Calculated properties

We ran HSE06 on r²SCAN geometries on a Ga atom (bonded to 4 O at 1.84 to 1.88 Å) in amorphous InGaZnO4 of low density (5.53 g/cm³) (defect-free, quenched sample 4) (remark: such values missed their lab check; a learned potential made the glass) and found that its quadrupole coupling C_Q of ⁷¹Ga is -13.5 MHz.